## hydrogen interstitial (H_i) in amorphous InGaZnO4, mean over samples
HISS + transition-state theory with r²SCAN prefactors results
remark: a learned potential made the glass; the activation energy is too high, to judge by measurements
log10 of the defect's diffusivity in cm²/s (at 100 °C, Fermi level at the conduction band minimum, with trapping at charge -1): -20.7
log10 of the defect's diffusivity in cm²/s (at 200 °C, Fermi level at the conduction band minimum, with trapping at charge -1): -16.6
log10 of the defect's diffusivity in cm²/s (at 300 °C, Fermi level at the conduction band minimum, with trapping at charge -1): -13.9
log10 of the defect's diffusivity in cm²/s (at 400 °C, Fermi level at the conduction band minimum, with trapping at charge -1): -12.0